Simulation summary

crystal & space group & system & experiment & theory & result \\
\hline
cubic Pd$_2$Si (110) & Fm$\bar{3}$m & 12.0 Å film & Pd2Si (P-62m): work function = 5.1 eV & HISS & work function 4.88 eV \\
rhombohedral Sb$_2$S$_2$Te & R$\bar{3}$m & 2D sheet, 3 layers & - & HSE06+D3 & computed band gap 1.37 eV \\